Simulation summary

| compound | space group | case | functional | density of states within about 0.4 eV of the Fermi energy [states/eV per atom] |
|---|---|---|---|---|
| Sn6Te2Se3 | C2 | - | MS0 | 0.378 |
| α-TiAu | - | germanium substitutional on titanium, 1 out of 16 | r2SCAN+rVV10+SOC | 0.537 |